Simulation summary

At the DFT-PBEsol level, HfVO4 (space group Pmn21) (remark: doubtful: differences from other cells or methods may come from unequal k-meshes, smearings or other settings) shows a spin polarisation near the Fermi level of 93.98 %. At the DFT-PBEsol level, MoLa2N2O2 (space group P-6m2) (remark: doubtful) shows a spin polarisation near the Fermi level of -18.91 %.